Simulation summary

Q: What does HSE06, as a correction to r2SCAN give for the (310) facet of monoclinic La₂O₆Se (C2/c, No. 15) (against: GaN)?
A: The HSE06 depth of the valence band maximum below the vacuum level is 7.55 eV and the EA (HSE06) is 2.08 eV.

Task: estimate the HSE06, as a correction to r2SCAN+U+rVV10 result for the (2̄01) facet of monoclinic nickel metavanadate (C2/m, No. 12).
Answer: HSE06 depth of the valence band maximum below the vacuum level 9.91 eV and EA (HSE06) 6.37 eV

Q: What does HSE06, as a correction to r2SCAN+rVV10 give for the (100) facet of orthorhombic Mg₅Cs₆As₄S₂ (Ibam, No. 72)?
A: The HSE06 depth of the valence band maximum below the vacuum level is 2.02 eV and the HSE06 electron affinity of the most stable surface is -0.35 eV.

Q: What does HSE06, as a correction to r2SCAN+rVV10 give for the (110) surface of Li5AlTe4 (Pmmn) (against: InP)?
A: The HSE06 depth of the valence band maximum below the vacuum level is 6.41 eV and the EA (HSE06) is 3.34 eV.

Q: What does HSE06, as a correction to r2SCAN+rVV10 give for the (011̄2) facet of rhombohedral In₇Te₁₀ (R32, No. 155) (remark: a learned potential puts a cut that couldn't be used 0.11 J/m² lower)?
A: The HSE06 depth of the valence band maximum below the vacuum level is 5.56 eV and the HSE06 electron affinity of the most stable surface is 3.85 eV.

Q: What does HSE06, as a correction to r2SCAN+rVV10 give for the (010) facet of orthorhombic InSeO₅H (P2₁2₁2₁, No. 19)?
A: The HSE06 depth of the valence band maximum below the vacuum level is 9.44 eV and the HSE06 electron affinity of the most stable surface is 4.79 eV.

Q: What does HSE06, as a correction to r2SCAN+rVV10 give for the (01-12) surface of Rb3Rh2I9 (R-3c) (remark: about 0.7 eV less on a face of like energy)?
A: The HSE06 depth of the valence band maximum below the vacuum level is 6.26 eV and the EA (HSE06) is 4.34 eV.

Task: estimate the HSE06, as a correction to r2SCAN result for the (100) facet of orthorhombic TaHfLaO₆ (Pna2₁, No. 33) (against: SiC).
Answer: HSE06 depth of the valence band maximum below the vacuum level 7.50 eV and EA (HSE06) 1.74 eV

Task: estimate the HSE06, as a correction to r2SCAN+rVV10 result for the (0001) facet of trigonal TcBi₃BaNa₂O₁₃ (P3̄, No. 147).
Answer: HSE06 depth of the valence band maximum below the vacuum level 10.08 eV and HSE06 electron affinity of the most stable surface 7.40 eV

Task: estimate the HSE06, as a correction to r2SCAN+rVV10 result for the (101) facet of monoclinic MnY₄S₇ (Cm, No. 8).
Answer: HSE06 depth of the valence band maximum below the vacuum level 6.85 eV and HSE06 electron affinity of the most stable surface 5.06 eV

Task: estimate the HSE06, as a correction to r2SCAN+rVV10 result for the (010) facet of orthorhombic AlLiCs₂AsP (Cmce, No. 64).
Answer: HSE06 depth of the valence band maximum below the vacuum level 1.49 eV and HSE06 electron affinity of the most stable surface -0.54 eV

Task: estimate the HSE06, as a correction to r2SCAN+rVV10 result for the (101̄0) facet of trigonal TiCu₂RaS₄ (P3₁21, No. 152) (remark: about 1.2 eV more on a face of like energy).
Answer: HSE06 depth of the valence band maximum below the vacuum level 4.53 eV and HSE06 electron affinity of the most stable surface 2.31 eV